[DFT (PBE)] Au3In (Pmmn), (100) surface, 7.2 Å film: work function φ = 4.76 eV